Simulation summary

With SCAN, we obtain for silicon carbide in P3m1 a theoretical E_g of 2.1 eV. In the lab, SiC (hexagonal, P63mc) shows a band gap of 3.0 eV (293 K).
With GGA-PBE, we obtain for TiSnO4 in Pnc2 a CBM effective mass of 1.11 m_e.
Calculations on MnFe2Si in R-3m (-2% biaxial strain in the (11-20) plane) with GGA-PBE (remark: doubtful) yield a c-axis lattice parameter of 9.503 Å, a ρ of 7.609 g/cm³, a ⟨d_NN⟩ of 2.357 Å, a shortest bond length from Fe to its first coordination sphere of 2.357 Å, a largest Fe–ligand distance in the first coordination shell of 2.812 Å and an ε_⊥ (normal to the (11-20) plane) of 1.314 %.
Calculations on ordered Cd0.5Zn0.5Te in P3m1 (+3% (0001) biaxial strain) with GGA-PBEsol yield an a of 4.542 Å, a c-axis lattice parameter of 7.165 Å, a ρ of 5.616 g/cm³, a ⟨d_NN⟩ of 2.700 Å, a shortest bond length from Te to its first coordination sphere of 2.637 Å and a largest Te–ligand distance in the first coordination shell of 2.803 Å.